Calculated properties

Within DFT-r2SCAN, the Sc6PS5 (131) surface [C2/m, No. 12] (terminated by Sc6PS5 over Sc6PS5) is found to have an out-of-plane displacement of outer sulfur atoms (positive away from the slab centre) of 0.11 Å and an out-of-plane displacement of outer phosphorus atoms (positive away from the slab centre) of 0.20 Å. Within DFT-r2SCAN, the antiperovskite Ce3AlC (111) surface (terminated by a half layer of C over Ce3Al) is found to have an out-of-plane displacement of outer carbon atoms (positive away from the slab centre) of -0.60 Å. the BaPr2ZnO5 (112) surface [I4/mcm, No. 140] (terminated by a half layer of Zn2O2 over O) was studied in DFT-r2SCAN, where its out-of-plane displacement of outer oxygen atoms (positive away from the slab centre) equals -0.34 Å and its out-of-plane displacement of outer zinc atoms (positive away from the slab centre) equals -0.29 Å. the Ag3F8 (10-1) surface [P21/c, No. 14] (terminated by AgF3 over a half layer of F and Ag) was studied in DFT-r2SCAN, where its out-of-plane displacement of outer silver atoms (positive away from the slab centre) equals -0.06 Å. Within DFT-r2SCAN, the (001) surface of Ti4N5 [I4/m] (ending in Ti4N5 over Ti4N5) is found to have an out-of-plane displacement of outer titanium atoms (positive away from the slab centre) of -0.11 Å. Within DFT-r2SCAN, the LaPd4In2 (001) surface [I4/mmm, No. 139] (terminated by a half layer of In over LaPd4) is found to have an out-of-plane displacement of outer indium atoms (positive away from the slab centre) of -0.05 Å. Within DFT-r2SCAN, the eta-Mn3N2 (112) surface [I4/mmm, No. 139] (terminated by MnN over Mn) is found to have an out-of-plane displacement of outer nitrogen atoms (positive away from the slab centre) of -0.07 Å and an out-of-plane displacement of outer manganese atoms (positive away from the slab centre) of -0.04 Å. the K2NiO2 (110) surface [I4/mmm, No. 139] (terminated by K2NiO2 over K2NiO2) was studied in r²SCAN+U, where its out-of-plane displacement of outer potassium atoms (positive away from the slab centre) equals -0.02 Å, its out-of-plane displacement of outer nickel atoms (positive away from the slab centre) equals 0.00 Å and its out-of-plane displacement of outer oxygen atoms (positive away from the slab centre) equals -0.06 Å. Within DFT-r2SCAN, the NaCl-type YS (100) surface (terminated by YS over YS) is found to have an out-of-plane displacement of outer yttrium atoms (positive away from the slab centre) of -0.20 Å and an out-of-plane displacement of outer sulfur atoms (positive away from the slab centre) of 0.17 Å. The (11-24) surface of Sr2Ag2SbP [P-6m2] (ending in Sr2Ag2SbP over Sr2Ag2SbP) was studied in r²SCAN+rVV10, where its out-of-plane displacement of outer phosphorus atoms (positive away from the slab centre) equals -0.34 Å and its out-of-plane displacement of outer antimony atoms (positive away from the slab centre) equals 0.45 Å. Within r²SCAN+rVV10, the (001) surface of Tb16B4Br23 [C2/m] (ending in Br (out of 3 Br) over 2 Br (out of 3 Br) and 2 Tb) is found to have an out-of-plane displacement of outer bromine atoms (positive away from the slab centre) of -0.01 Å. the BaSr2FeO5 (013) surface [Immm, No. 71] (terminated by a half layer of FeO over O) was studied in DFT-r2SCAN, where its out-of-plane displacement of outer oxygen atoms (positive away from the slab centre) equals -0.06 Å and its out-of-plane displacement of outer iron atoms (positive away from the slab centre) equals -0.33 Å.